We ran r2SCAN, from the Fermi surface on V₃Zn (Cmmm) and found that its average Drude plasma frequency is 4.65 eV.
When SnNb₅Se₈ (C2/m) is calculated with r2SCAN, from the Fermi surface, the average Drude plasma frequency is 1.76 eV.
We ran r2SCAN, from the Fermi surface on ScZr2Ni (Cmcm) and found that its average Drude plasma frequency is 2.82 eV.
When Sc₆Mg₂N (Fm-3m) is calculated with r2SCAN, from the Fermi surface, the average Drude plasma frequency is 1.81 eV.
We ran r2SCAN, from the Fermi surface on LaRhAl₆ (P4/mmm) and found that its average Drude plasma frequency is 4.52 eV.
We ran r2SCAN+rVV10, from the Fermi surface on B2 CaCd and found that its average Drude plasma frequency is 6.63 eV.
When WRh2Zn (Fm-3m) is calculated with r2SCAN, from the Fermi surface, the average Drude plasma frequency is 3.79 eV.
We ran r2SCAN+rVV10, from the Fermi surface on TiP-type HfAs and found that its average Drude plasma frequency is 3.06 eV.
We ran r2SCAN+rVV10, from the Fermi surface on Bi₅S₇ (C2/m) and found that its average Drude plasma frequency is 2.59 eV.
We ran r2SCAN+rVV10, from the Fermi surface on ordered YTe₀.₂Se₀.₈ (C2/m) and found that its average Drude plasma frequency is 4.37 eV.
We ran r2SCAN, from the Fermi surface on Ni₄AlSi₃ (R3) and found that its average Drude plasma frequency is 3.10 eV.
We ran r2SCAN, from the Fermi surface on ZrNb₃C₄ (I4/mmm) and found that its average Drude plasma frequency is 6.18 eV.